Computed values

Formula  Space group  Functional  Atomic volume [Å3/atom]
ordered Hf0.25Zr0.75O2  I-42m  DFT-r2SCAN  11
Sr2GaN  Cmcm  DFT-HSE06  25